An Al_{In}^{×} center in ordered In0.25Ga0.5Al0.25P in P-4m2 (32-atom supercell, referenced to the pure elements) was studied in MACE-MPA-0 (machine-learned potential), where its E_form equals -0.8 eV.
Within HSE06@PBE, ordered Ga0.75Al0.25P0.75As0.25 (0 1 0) in Cm (7.9 Å thick) is found to have a theoretical minimum direct band gap of 2.372 eV.
A Cd_{Ga} center in Ga3Nb3N8 in P-6 (1-in-6 replacement) was studied in LDA (remark: doubtful), where its theoretical max. energy gap near EF equals 0.875 eV and its theoretical occupied-unoccupied gap equals 0.000 eV.
A Va_{Ga}^{×} center in GaNbO4 in Pmc21 (periodic cell with 24 atoms) was studied in PBE0@PBE, where its theoretical max. energy gap near EF equals 3.868 eV, its theoretical occupied-unoccupied gap equals 3.868 eV, its total spin moment ms of the cell equals 1 μ_B and its highest spin moment of any atom equals 0.379 μ_B.